Calculated properties

[r²SCAN-L] HgSnSe in Cmme: reflectivity at 589 nm = 55.09 %, n at 589 nm = 4.525, optical extinction coefficient at a wavelength of 589 nm = 3.126, n at 193 nm = 0.910, optical extinction coefficient at a wavelength of 193 nm = 1.560
[RPA@r²SCAN] Sc2HfZrN4 in P4/mmm, 1 + 1 superlattice: enthalpy of formation = -2.00 eV/atom
[r²SCAN] PdPtSi in P4/nmm: electronic DOS in a window of about ±0.4 eV centered on the Fermi energy = 0.207 states/eV per atom
[PBEsol] ordered V2In0.5Ga0.5C in P-6m2, 1/1 superlattice: enthalpy of formation = -0.51 eV/atom